DFT results

crystal	case	theory	remark	result
Al(C2H5)2(EtCp) adsorbed on Al-terminated RuAl(100)	-	optB88-vdW//rev-vdW-DF2	the same calculation in rev-vdW-DF2 missed its lab check	adsorption energy (negative if bound) -1.85 eV; formation energy (against Al(s), CH4(g) and H2(g)) 7.65 eV
NF₃ adsorbed on the clean W(110) surface	adsorbed as the whole molecule, 0.88 per square nanometre	r2SCAN+rVV10	this method missed its lab check; at best metastable, as a reacted form is lower in r2SCAN+rVV10	adsorption energy (negative if bound) -0.52 eV
acetylacetone (enol) adsorbed on fluorinated monoclinic HfO2(001), with 7.6 bridging F per nm²	adsorbed as the whole molecule, 0.95 per square nanometre	rev-vdW-DF2//r2SCAN+rVV10	not checked against measurements; one of several forms of this termination; the surface is metastable, as it has a lower form	adsorption energy (negative if bound) -1.29 eV
HCl on clean Ge(111)-(2×2) with adatoms and rest atoms	adsorbed as the whole molecule, 0.60 per square nanometre	ωB97M-V//r2SCAN+rVV10	the same calculation in r2SCAN+rVV10 missed its lab check	adsorption energy (negative if bound) -0.27 eV
ZrCl₄ adsorbed on the fluorinated α-Al₂O₃(0001) surface with a bridging F density of 15.3 nm⁻²	adsorbed as the whole molecule, 0.73 per square nanometre	ωB97M-V//r2SCAN+rVV10	not checked against measurements	adsorption energy (negative if bound) -0.39 eV
AlH2(dmap) adsorbed on Al-terminated θ-CuAl2(001)	dmap: 1-dimethylamino-2-propoxide	optB88-vdW//rev-vdW-DF2	the same calculation in rev-vdW-DF2 missed its lab check	adsorption energy (negative if bound) -2.30 eV; formation energy (against Al(s), CH4(g), H2O(g), NH3(g) and H2(g)) 1.16 eV
Si2H6 adsorbed on Mo(110) precovered with 2.9 (CH3)3CN per nm²	1.75 nm² cell	optB88-vdW//rev-vdW-DF2	the same calculation in rev-vdW-DF2 missed its lab check on clean surfaces; it may split as it lands	adsorption energy (negative if bound) -0.45 eV
Ir(211) with adsorbed O₂	-	r2SCAN+rVV10//rev-vdW-DF2	the same calculation in rev-vdW-DF2 missed its lab check	adsorption energy (negative if bound) -2.52 eV; formation energy (against H2O(g) and H2(g)) 2.44 eV
SiH₃N(C(CH₃)(NCH₃))(CH₃) adsorbate on the Ni-terminated δ-Ni₂Si(100) slab (bulk lattice constants b < a < c)	-	RPBE//rev-vdW-DF2	the same calculation in rev-vdW-DF2 missed its lab check; some starts fell apart, so it may be short-lived	adsorption energy (negative if bound) -1.46 eV; formation energy (against CH4(g), NH3(g), SiH4(g) and H2(g)) 3.81 eV
AlCl₃ on Si(100)-(2×1) bearing a NH₂–H pair on every dimer in the same-side (non-alternating) arrangement along the row	adsorbed as the whole molecule, 0.85 per square nanometre	ωB97M-V//r2SCAN+rVV10	not checked against measurements; counts from the monomer, though the vapour can be largely dimers	adsorption energy (negative if bound) -2.15 eV
acetic acid adsorbed on fluorinated monoclinic ZrO2(-111), with 18.0 F per nm²	adsorbed as the whole molecule, 0.75 per square nanometre	rev-vdW-DF2//r2SCAN+rVV10	not checked against measurements; the surface is metastable, as it has a lower form; a bond of the surface opens	adsorption energy (negative if bound) -1.23 eV
4-methylamino-3-penten-2-one adsorbed on α-cristobalite SiO2(101) with 4.9 single silanols per nm²	adsorbed as the whole molecule, 0.61 per square nanometre	rev-vdW-DF2//r2SCAN+rVV10	the same calculation in r2SCAN+rVV10 missed its lab check	adsorption energy (negative if bound) -1.13 eV
HCOOH adsorbed on the clean Si-Co-Si-terminated CoSi₂(111) surface	adsorbed as the whole molecule, 0.91 per square nanometre	r2SCAN+rVV10	not checked against measurements; at best metastable, as a reacted form is lower in r2SCAN+rVV10	adsorption energy (negative if bound) -0.87 eV
EtCOOH adsorbed on Si0.5Ge0.5(100)-(2×1), with one H on each dimer atom	adsorbed as the whole molecule, 0.82 per square nanometre	r2SCAN+rVV10	not checked against measurements; one random arrangement of the alloy; at best metastable, as a reacted form is lower in r2SCAN+rVV10	adsorption energy (negative if bound) -0.38 eV
butanal adsorbed on TiN(111), with a full layer of O in the places of the next N	adsorbed as the whole molecule, 1.08 per square nanometre	rev-vdW-DF2	not checked against measurements; an idealized termination; a bond of the surface opens	adsorption energy (negative if bound) -0.71 eV
Zn(C2H5)F adsorbed on Ru(0001)	-	r2SCAN+rVV10//rev-vdW-DF2	the same calculation in rev-vdW-DF2 missed its lab check	adsorption energy (negative if bound) -1.86 eV; formation energy (against Zn(s), CH4(g), HF(g) and H2(g)) 0.23 eV
O2 adsorbed on bare wurtzite ZnO(10-10)	coverage 0.75 per nm², intact	ωB97M-V//r2SCAN+rVV10	not checked against measurements	adsorption energy (negative if bound) -0.19 eV
SiH4 adsorbed on hydroxylated bixbyite Y2O3(111), with 3.1 bridging OH per nm²	coverage 0.52 per nm², intact	ωB97M-V//r2SCAN+rVV10	not checked against measurements	adsorption energy (negative if bound) -0.88 eV
SiH₃Br adsorbed on the Si-terminated C54-TiSi₂(111) surface precovered with 17.6 Si atoms/nm²	lateral cell area: 1.36 nm²	r2SCAN+rVV10//rev-vdW-DF2	the same calculation in rev-vdW-DF2 missed its lab check on clean surfaces; the surface itself rearranges; the layer rearranges into a lower form than its reference; the layer has a lower arrangement that the search missed; the search may have missed a lower arrangement of the layer	adsorption energy (negative if bound) -0.43 eV
SiF₂ adsorbed on a β-Si₃N₄(0001) surface terminated with 6.0 NH₂ nm⁻² and 6.0 NH nm⁻²	adsorbed as the whole molecule, 0.67 per square nanometre	rev-vdW-DF2//r2SCAN+rVV10	not checked against measurements; at best metastable, as a reacted form is lower in r2SCAN+rVV10	adsorption energy (negative if bound) -1.09 eV
AlCl3 adsorbed on Al/Rh-terminated RhAl(110)	-	rev-vdW-DF2	this method missed its lab check	adsorption energy (negative if bound) -1.94 eV; formation energy (against Al(s), HCl(g) and H2(g)) -4.94 eV
MoO₂Br₂ surface species on an MoSi₂(112) slab (tetragonal, Si-terminated)	-	rev-vdW-DF2	this method missed its lab check; some starts fell apart, so it may be short-lived	adsorption energy (negative if bound) -3.04 eV; formation energy (against Mo(s), HBr(g), H2O(g) and H2(g)) -3.67 eV
MoCl₅/OH:4H-SiC(0001), with each top-layer Si bonded to a single OH	adsorbed as the whole molecule, 1.02 per square nanometre	RPBE-D3//r2SCAN+rVV10	not checked against measurements; the gap nearly closes, so it's sensitive to the cell and method; an idealized termination	adsorption energy (negative if bound) -0.44 eV
Cu(111) with adsorbed CH₃C(O)CHCO	-	r2SCAN+rVV10//rev-vdW-DF2	the same calculation in rev-vdW-DF2 missed its lab check	adsorption energy (negative if bound) -1.40 eV; formation energy (against CH4(g), H2O(g) and H2(g)) 5.69 eV
O₂/r-SnO₂(110) (clean)	adsorbed as the whole molecule, 0.78 per square nanometre	HSE06-D3//r2SCAN+rVV10	not checked against measurements; depends on the slab's thickness	adsorption energy (negative if bound) -0.23 eV
MoOCl4 adsorbed on bare Rh(111)	coverage 1.01 per nm², intact	vdW-DF2	the same calculation in r2SCAN+rVV10 missed its lab check; at best metastable, as a reacted form is lower in r2SCAN+rVV10	adsorption energy (negative if bound) -2.13 eV
TiCl₄ adsorbed on the clean RuO₂(110) surface	adsorbed as the whole molecule, 0.85 per square nanometre	vdW-DF2	the same calculation in r2SCAN+rVV10 missed its lab check; at best metastable, as a reacted form is lower in r2SCAN+rVV10	adsorption energy (negative if bound) -1.00 eV
SiCl₄/β-Ga₂O₃(010) (clean surface)	adsorbed as the whole molecule, 0.73 per square nanometre	ωB97M-V//r2SCAN+rVV10	not checked against measurements; the surface is metastable, as it has a lower form; at best metastable, as a reacted form is lower in r2SCAN+rVV10	adsorption energy (negative if bound) -2.26 eV
Al(CH₃)₃ adsorbed on (111)-oriented Al₃Sc with Al/Sc termination after predeposition of 10.3 Sc atoms/nm²	lateral cell area: 1.16 nm²	optB88-vdW//rev-vdW-DF2	the same calculation in rev-vdW-DF2 missed its lab check on clean surfaces; the surface itself rearranges; the program warned about an electronic state	adsorption energy (negative if bound) -2.60 eV; change in adsorption energy from the clean surface (positive if weaker) -1.49 eV
NiF2 adsorbed on Ni/Si-terminated NiSi(111)	-	rev-vdW-DF2	this method missed its lab check; some starts fell apart, so it may be short-lived	adsorption energy (negative if bound) -4.41 eV; formation energy (against Ni(s), HF(g) and H2(g)) -1.85 eV